When a C49 ZrSi2(010)/trigonal MgO2H2(0001) Schottky contact is calculated with r2SCAN+rVV10 with HSE06 band edges (remark: this method failed a lab check: a barrier's change between two metals on one substrate), the electron injection barrier is 1.39 eV and the hole injection barrier is 5.15 eV.
We ran r2SCAN+rVV10 with HSE06 band edges on P6/mmm SrPd5(10-10) on I4/mmm Sr2ZnN2(110) (remark: this method failed a lab check: a barrier's change between two metals on one substrate) and found that its electron injection barrier is 0.551 eV and its hole injection barrier is 1.07 eV.